At the rev-vdW-DF2 level, the bond scission of adsorbed WOCl$_{4}$ that gives WCl$_{4}$* and O* on tungsten (110) (remark: this method missed its lab check; it probably has a faster way to split) shows a forward activation barrier from the adsorbed reactant of 0.14 eV and an E$_{TS}$ − E(gas-phase reactant) of -4.60 eV. According to rev-vdW-DF2, the reaction Ni(iPr-amd)2* → Ni(CH3CH(CH2)NC(CH3)NCH(CH3)CH3)(iPr-amd)* + H* on Al/Ni-terminated NiAl(110) precovered with 7.3 CH3 per nm² (1.64 nm² cell, iPr-amd: N,N'-diisopropylacetamidinate) (remark: this method missed its lab check on clean surfaces' barriers) has a forward activation barrier from the adsorbed reactant of 1.83 eV and an E$_{TS}$ − E(gas-phase reactant) of 0.77 eV. At the rev-vdW-DF2 level, the bond scission of adsorbed SiHCl that gives SiCl* and H* on cobalt (0001) (remark: this method missed its lab check; the path may rise further; only an estimate, as no saddle converged; further bonds break past the saddle) shows a forward activation barrier from the adsorbed reactant of 0.38 eV. According to optB88-vdW//rev-vdW-DF2, Ir(CH$_{2}$CHCH$_{2}$)$_{2}$(CH$_{2}$CHCH)* dissociation into Ir(CH$_{2}$CHCH$_{2}$)$_{2}$* and CH$_{2}$CHCH* on Ir(211) (remark: the same calculation in rev-vdW-DF2 missed its lab check) has a forward activation barrier from the adsorbed reactant of 0.18 eV. According to r2SCAN+rVV10//rev-vdW-DF2, dissociation of adsorbed Ti(CH$_{3}$) into Ti(CH$_{2}$)* and H* on Al-terminated Al$_{3}$Ti(110) (remark: the same calculation in rev-vdW-DF2 missed its lab check; the barrier may be too low, as DFT didn't follow the whole path) has a forward activation barrier from the adsorbed reactant of 1.03 eV. According to r2SCAN+rVV10//rev-vdW-DF2, the reaction CH3C(CH3)NC(CH3)(O)O* → CH3C(CH3)NC(CH3)O* + O* on Cu(111) (remark: the same calculation in rev-vdW-DF2 missed its lab check) has a forward activation barrier from the adsorbed reactant of 0.33 eV. According to optB88-vdW//rev-vdW-DF2, the reaction CH2CH* → CH2C* + H* on Si-terminated ZrSi2(021) (axes c < a < b) (remark: the same calculation in rev-vdW-DF2 missed its lab check) has a forward activation barrier from the adsorbed reactant of 0.95 eV. According to RPBE//rev-vdW-DF2, the reaction TiCpCl2* → TiCpCl* + Cl* on Al-terminated γ-TiAl(110) (remark: may include the slab's own magnetism) has a forward activation barrier from the adsorbed reactant of 0.27 eV.